DFT results

crystal; symmetry; theory; remark; elastic constant C44 [GPa]; Poisson's ratio (Hill average); longitudinal speed of sound in a polycrystal [km/s]; transverse speed of sound in a polycrystal [km/s]; elastic Debye temperature [K]
Ti-Co-Ag-Al compound TiCoAgAl; P4mm; EAM (force field); doubtful: it relaxed to a cell whose proportions differ from the given one's by over 8%; 48.39; 0.345; 4.974; 2.417; 322.6
RaSnF6; R-3; PET-MAD-S 1.6+D3(BJ) (machine-learned potential); -; 11.72; 0.294; 3.469; 1.873; 251.4